Simulation summary

When brookite (TiO2) is calculated with r²SCAN, the root-mean-square displacement of Ti along one axis at 298 K is 0.068 angstrom and the root-mean-square displacement of O along one axis at 298 K is 0.073 angstrom.
When TlSrPS4 (Pnma) is calculated with r2SCAN+rVV10, the E_form is -1.1 eV atom⁻¹.
When electrons in DyMoB4 (Pbam) is calculated with HSE06, the maximum S²σ/τ at 300 K is 21 ×10¹⁰ W/(m K² s), the maximum S²σ/τ at 600 K is 56 ×10¹⁰ W/(m K² s) and the maximum S²σ/τ at 900 K is 81 ×10¹⁰ W/(m K² s).
We ran r2SCAN and r2SCAN+rVV10 on rhombohedral Au3Rb3Sb2 (R-3m, no. 166) and found that its static relative permittivity is 14.